Calculated properties

According to r²SCAN, MgCuGa (space group Pnma) has an electric field gradient (EFG) Vzz at magnesium nuclei of 0.86 ×10²¹ V/m², a Mg-site field-gradient asymmetry parameter of 0.37, a Mg NQCC (absolute value) of 4.14 MHz, a frequency of the uppermost Mg NQR line of 1.21 MHz, an electric field gradient (EFG) Vzz at copper nuclei of 2.98 ×10²¹ V/m² and a Cu-site field-gradient asymmetry parameter of 0.53.
According to r2SCAN+rVV10, monoclinic Tl₃La₂HoTe₆ (space group No. 12) has an n-type DOS effective mass of 2.2 mₑ, an effective conduction band density of states (300 K) of 8.2e+19 cm⁻³, a CB1–CB2 separation of 0.18 eV, a hole effective mass mh* of 0.27 mₑ, an effective hole mass for density of states calculations of 0.26 mₑ and a Nv at 300 K of 3.4e+18 cm⁻³.